{"compound": "InP", "space_group": "F-43m", "system": "Ga_P at the P core of the 90° Shockley partial dislocation, Burgers vector 1/6⟨112⟩, line along ⟨110⟩, glide plane (111), core structure: glide set, with the double-period reconstruction, one defect per 16.7 Å of line", "method": "HSE06 on r²SCAN geometries", "remark": "not checked against measurements", "ε(-1/-2) − E_VBM in the bulk [eV]": 1.09}